Calculated properties

compound  space group  system  functional  remark  guest–fault segregation energy from the favourable side of the polar fault, lowest site near its centre, negative if bound [eV]
SiC  P6₃mc  Na interstitial at SF(4,1) on (0001), 4H stacking, Zhdanov indices ordered towards the Si face, total charge +1 e  PBEsol on rescaled r2SCAN geometries (VASP)  not checked against measurements; uncertain by about 0.005 eV from the potential step across the fault  0.114